r²SCAN+rVV10 run on Pt4SSe2Te5 [P3m1], neutral Se vacancy (site 2 of 2), 36-atom cell, from the pure elements finished: energy of formation = 1.9 eV
LDA (VWN) run on TaRuCo₂ (100) surface [I4/mmm], 9.2 Å thick film (remark: doubtful: it includes the strain energy of another functional's geometry) finished: surface energy γ = 3.4 J/m²
DFT-LDA run on CrRh₄, slab cut parallel to the (110) plane, roughly 13 Å in thickness, a {210} face of the cubic parent, outermost rhodium substituted with iridium finished: net spin moment = 0.0 μ_B/atom
DFT (r2SCAN) run on La₂Rh₄AuAs₃ [P4̄m2] finished: a = 4.242 angstrom, c = 10.51 angstrom
AM05 run on Yb₅Cu₂Cd [Fmmm], Hf_Yb center (3-fold site), 1 out of 20 (remark: doubtful: it includes the strain energy of another functional's geometry) finished: energy of substitution = 1.5 eV
DFT-LDA run on CoGa₅ [I4/mcm], neutral V_Co center, Co-rich case, periodic cell with 24 atoms (remark: doubtful: it includes the strain energy of another functional's geometry) finished: energy of formation = 1.7 eV
r²SCAN+SOC run on La₂AuGa₇ [P4̄m2], Cu_Au center, 1 out of 4 finished: energy of substitution = 0.6 eV
hybrid DFT (HSE06) run on PuNiC₂ (010) surface [Amm2], 4.5 Å thick film finished: net spin moment = 1.4 μ_B/atom
DFT (r2SCAN) run on WCr₃Al₂C₂ [P3m1] finished: near-Fermi-level density of states (DOS, window half-width ≈ 0.2 eV) = 0.702 states/eV per atom, Hill-averaged shear modulus GH = 143.9 GPa, Young's modulus (Voigt–Reuss–Hill average) = 351.7 GPa, elastic stiffness c11 = 401.1 GPa, elastic stiffness c12 = 101.7 GPa, elastic stiffness c13 = 126.9 GPa
r²SCAN+rVV10 run on MnCo₂Se₆ [C2/m], isolated sheet, thickness 1 layer finished: near-Fermi-level density of states (DOS, window half-width ≈ 0.2 eV) = 0.381 states/eV per atom, spin polarization ratio near the Fermi energy = 11.84 %, largest atomic spin magnetic moment = 3.105 μ_B
hybrid DFT (HSE06) run on ordered In₀.₈₇₅Al₀.₁₂₅As [Pmm2], Si_As center (site 5 of 6), 12.5% Si-doped finished: computed gap between the highest occupied and lowest unoccupied levels = 0.000 eV
DFT (PBEsol) run on InAl₂Ga₃PAs₅ [Cm] finished: direction-averaged hole mass mh (harmonic mean) = 0.121 m_0, excess enthalpy over a mechanical mixture of Cm InAl₅PAs₅ and Cm InGa₅PAs₅ = 1.808 meV/atom
DFT (r2SCAN) run on Ca₃Pt₇Al₂ [C2/m], neutral V_Ca center (16-fold site), 36-atom host supercell, chemical potentials taken from the elemental phases (remark: doubtful: a label or description may not fit the structure that was computed) finished: energy of formation = 2.5 eV
PET-OMat-S (machine-learned potential) run on Be₂Zn₂Te₃S [Cm] finished: mean atomic volume = 24 Å3/atom
hybrid DFT (HSE06) run on HgZnCd₃STe₄ [P1] (remark: doubtful: it includes the strain energy of another functional's geometry) finished: excess enthalpy over a mechanical mixture of I4̄ HgZn₄STe₄ and I4̄ HgCd₄STe₄ = 2.228 meV/atom
DFT (PBEsol) run on Hf2CN [P4/nmm], (110) surface, 9.1 Å film finished: surface energy γ = 1.8 J/m²
DFT (r2SCAN) run on Ti₁₃Ni₂ [P1̄] finished: near-Fermi-level density of states (DOS, window half-width ≈ 0.4 eV) = 1.168 states/eV per atom
hybrid DFT (HSE06) run on Cs₂ZnP₂Se₆ [P1̄] finished: computed max. energy gap near EF = 3.033 eV, computed gap between the highest occupied and lowest unoccupied levels = 3.033 eV
DFT (r2SCAN) run on Pt2GeBi [Pbcm], (100) surface, 7.8 Å film finished: near-Fermi-level density of states (DOS, window half-width ≈ 0.2 eV) = 0.527 states/eV per atom
hybrid DFT (HSE06) run on BaCaCdAs₂ (110) surface [Cmc2₁], 8.6 Å thick film finished: VBM depth below vacuum = 3.4 eV
DFT (PBEsol) run on LaTaGe, slab cut parallel to the (100) plane, approximately 8 Å thick, indexed in the ordered unit cell, with Y on the outermost La sites finished: electron work function = 3.8 eV
DFT-LDA run on Pu₂Ir₃Rh₃B₄ [P6/mmm], neutral V_B center (next to 6 Ir), 24-atom host supercell, chemical potentials taken from the elemental phases (remark: doubtful: it includes the strain energy of another functional's geometry) finished: energy of formation = 0.1 eV
DFT (r2SCAN) run on Hf₃ZrIn₃ [P6₃/m], neutral Bᵢ center, calculated in a cell of 28 atoms finished: maximum change in position of a host atom = 0.051 angstrom
r²SCAN+rVV10 run on Mo₂RhNi (110) surface [Pmmm], 4.4 Å thick film finished: computed band gap = 0.0 eV